DFT results

| Compound | Symmetry | Case | Theory | Substitution energy [eV] |
|---|---|---|---|---|
| GeSiW | #59 | substitutional Re impurity at the W site (next to 6 Ge and 4 Si), site fraction 1/8 | DFT (PBE) | 0.13 |